Simulation summary

the aqueous conversion of HP2O7³⁻ (singlet, protonated at phosphoryl O) to HP2O7³⁻ (singlet, closed by a hydrogen bond from an acidic OH to another of its oxygens, protonated at phosphoryl O), ligand, in any protonation state: pyrophosphate | ωB97M-V/SMD//B3LYP-D4 with 12 explicit outer waters and a learned potential's vibrations (remark: not checked against measurements; unsure by about 10 kJ/mol) | standard free energy change ΔG° at 25 °C: 7.0 kJ/mol
Au + Pb system (two neutral atoms in free space), lowest electronic state found, head-on collision, by centre-of-mass energy | scalar-relativistic ωB97M-V (remark: not checked against measurements) | r_min(E = 300 eV): 1.066 Å | r_min(E = 1000 eV): 0.808 Å | r_min(E = 3000 eV): 0.605 Å
amorphous InGaZnO4 of low density (4.75 g/cm³), O atom (bonded to 1 Ga and 2 Zn; 3.75 Å from the defect) at interstitial H (charge +1; as a hydroxyl; nearest metals Zn at 2.4 Å, In at 2.5 Å, Zn at 2.8 Å, Zn at 2.9 Å and Ga at 3.2 Å) | r2SCAN meta-GGA (remark: such values missed their lab check; a learned potential made the glass; includes a lasting rearrangement of the glass) | ¹⁷O quadrupolar coupling constant C_Q: 4.69 MHz | EFG asymmetry parameter η: 0.56
4H-carborundum, pair made of a N-for-C substitution and a F-for-C substitution, 4H polytype, charge -1, spin 1/2, on the hexagonal site of C and the quasi-cubic site of C, about C1 symmetry, nucleus: C with 4 Si at 1.85 to 1.92 Å, 3.68 Å from the atom with the most spin | DD-PBE0 on HSE06 geometries | A_iso(¹³C): 19.5 MHz | ¹³C anisotropic hyperfine parameter b (A∥ = a + 2b): 2.09 MHz | Voronoi spin population of the atom: 0.023 electrons